First-principles data

Nb4CP3 [P63/mmc, #194] | PBEsol | magnetic moment per atom: 0.00 Bohr magnetons per atom
Ba2Pb [Fm-3m], (111) surface | r²SCAN | valence band maximum below the vacuum level: 2.20 eV
Fe3Rh2 intermetallic [R-3m, #166] | r²SCAN | density: 9.48 g cm⁻³ | energy above the convex hull of competing phases: 60 meV/atom | E_coh per atom: 5.13 eV per atom | density of states at the Fermi level: 0.51 per eV per atom
ordered RuGe0.5Si0.5 [P21, #4], temperature: 600, carriers: holes, doping: 19 | AMSET, without screening, in r2SCAN with spin-orbit coupling | AMSET hole drift mobility at T = 600 K: 21 cm²/(V s) | Seebeck coefficient calculated with AMSET at 600 K and a hole concentration of 10¹⁹ cm⁻³: -41 μV/K | peak thermoelectric power factor (PF) for holes calculated with AMSET at 600 K: 85.5 μW/(cm K²)
Na2H2O2P2F12 [P-1, #2] | the Bethe-Salpeter equation for an X-ray absorption spectrum (on r2SCAN's bands) | O K-edge XANES first-peak cross section (BSE): 6.08 Mb
Al2MgSiAs4 [I-42m, #121] | HSE06 | formation energy from the elements: -0.50 eV per atom
BiMg4CaSrSb3 [P3m1, #156] | r²SCAN | shear modulus of elasticity: 28 GPa | modulus of elasticity in tension: 69 GPa
2H-chromium disulfide | HSE06+D3 | average volume per atom: 16.3 Å^3/atom
Y3Cu3O7 (yttrium copper oxide) [P63/m, #176], temperature: 300 | Boltzmann equation in PET-OMat, on a structure that the potential relaxed and DFT didn't | average κ_L at 300 K (MLIP, BTE): 6.43 W/m-K | highest principal lattice thermal conductivity at 300 K from the Peierls–Boltzmann equation with a machine-learned force field: 6.70 W/m-K | κ_L along the lowest-κ direction at 300 K (MLIP, BTE): 5.89 W/m-K | max-to-min anisotropy ratio of the phonon thermal conductivity at 300 K from BTE calculations with a machine-learned force field: 1.14 | MLIP-BTE average κ_lat at 300 K with no isotope scattering: 6.49 W/m-K | mean ratio of phonon linewidth to phonon frequency at 300 K from the Boltzmann equation with MLIP force constants: 3.53 %
CsI2Cl5 [P21] | r2SCAN+rVV10 | magnetic moment per atom: 0.00 Bohr magnetons per atom
Li2CuGe [F-43m] | r²SCAN | density: 4.83 g cm⁻³ | energy above the convex hull of competing phases: -24 meV/atom | E_coh per atom: 3.06 eV per atom | density of states at the Fermi level: 0.25 per eV per atom
zinc-blende LiF [F-43m], temperature: 300, grain: 20 | Boltzmann equation in r2SCAN+rVV10 | average lattice thermal conductivity at 300 K from the Boltzmann transport equation with r2SCAN: 36.45 W/m-K | lowest principal lattice thermal conductivity at 300 K from the phonon Boltzmann equation with r2SCAN force constants: 36.45 W/m-K | ratio of κ_L in the most conductive direction to that in the least conductive at 300 K (Boltzmann transport, r²SCAN): 1.00 | r2SCAN Boltzmann-equation mean phonon linewidth relative to frequency at 300 K: 1.70 % | proportion of κ_L due to wave-like phonon tunnelling at 300 K (Boltzmann equation, r2SCAN): 1.00 % | average lattice thermal conductivity at 300 K for a grain size of 20 nm (r2SCAN+rVV10): 16.8 W/m-K; vs experimental value: LiF (Fm-3m): thermal conductivity = 11.3 W/(m K) (300 K)
KIrAs (potassium iridium arsenide) [P4/nmm, #129] | r²SCAN | calculated band gap: 0.00 eV
BeAg2SiO4 [Pc, #7] | r²SCAN | compression modulus: 137 GPa
SrCa(O2)2 [C2/m], gap: HSE06, wavelength: 589, thickness: 500 | r2SCAN with independent particles and HSE06's gap | spread of the absorption onset energy E_onset between polarisations: 0.23 eV | absorption coefficient at 589 nm: 0.00 per μm | theoretical maximum solar cell efficiency for a film 500 nm thick: 0.0 % | IPA optical dielectric constant: 3.10 | Abbe coefficient: 51.0
Mo6OsGe (molybdenum osmium germanide) [Pm-3, #200], (211) surface | r²SCAN | vacuum work function: 4.35 eV
ZnRh2Te4 (zinc rhodium telluride) [Fd-3m, #227] | r2SCAN+rVV10 | shear modulus of elasticity: 34 GPa | modulus of elasticity in tension: 89 GPa
A-site ordered spinel Cr4GaLiO8 | r2SCAN+U | shear modulus of elasticity: 82 GPa | modulus of elasticity in tension: 212 GPa
hexagonal tantalum disilicide | r²SCAN | formation energy from the elements: -0.46 eV per atom; vs experimental value: formation enthalpy = -119.3 kJ/mol (hexagonal)
Fe2IrAg4Au5 intermetallic [P4/mmm, #123] | r²SCAN | magnetic moment per atom: 0.00 Bohr magnetons per atom
CsCu4S3 (cesium copper sulfide) [P4/mmm, #123] | optB86b-vdW | magnetic moment per atom: 0.00 Bohr magnetons per atom
holmium digallide [P6/mmm, #191] | r²SCAN | density: 8.28 g cm⁻³ | energy above the convex hull of competing phases: -68 meV/atom | density of states at the Fermi level: 0.35 per eV per atom
Li6MoO6 (lithium molybdenum oxide) [R-3, #148] | QSGW with the vertex | bandgap E_g (QSGW + vertex): 5.50 eV | E_g^dir (QSGW + vertex): 5.58 eV
Ta2W3Si10 (tantalum tungsten silicide) [C2/m, #12], (11-2) surface | r²SCAN | surface energy γ: 2.22 J/m²
Ge2SiAs [R-3m, #166] | r2SCAN+D4 | compression modulus: 43 GPa
MgAs2Te4 [R-3m, #166] | HSE06+D3 | average volume per atom: 25.8 Å^3/atom
Ga3Cd7Sb3S7 [Pmm2, #25] | TASK | calculated band gap: 0.85 eV
Ag2BiNi2V2O12As [I41/acd, #142], temperature: 300 | Boltzmann equation in r2SCAN+U (remark: without scattering by spins) | r2SCAN+U BTE lattice thermal conductivity κ_lat at 300 K, averaged over x, y and z: 1.08 W/m-K | lattice thermal conductivity along the least conductive direction at 300 K (BTE, r2SCAN+U): 1.03 W/m-K | ratio of maximum to minimum directional lattice thermal conductivity at 300 K from the Boltzmann transport equation with r2SCAN+U: 1.06
Sc2O2Se [P-3m1, #164], temperature: 300 | r2SCAN+rVV10 | κ_ph ∥ c (300 K, BTE, r2SCAN): 11.98 W/m-K
1T-tantalum diselenide [P-3m1, #164] | optB86b-vdW | density: 8.60 g cm⁻³ | energy above the convex hull of competing phases: 19 meV/atom | density of states at the Fermi level: 0.52 per eV per atom; vs experimental value: density = 8.569 g/cm³ (1T)
Zr3Nb2Ge3 (zirconium niobium germanide) [P63/mcm, #193] | r²SCAN | average volume per atom: 18.6 Å^3/atom
PbSn3Se4 (lead tin selenide) [P21/m, #11] | r2SCAN+rVV10 | mean free path above which phonons carry half of the heat at 300 K (Boltzmann transport, r²SCAN): 9.7 nm | direction-averaged phonon thermal conductivity of the isotopically pure crystal at 300 K from the Boltzmann transport equation with r2SCAN: 1.28 W/m-K | proportion of heat-carrying phonon scattering due to four-phonon interactions in an r2SCAN BTE calculation at 300 K: 13.3 % | largest principal value of the r2SCAN BTE lattice thermal conductivity tensor at 300 K: 2.11 W/m-K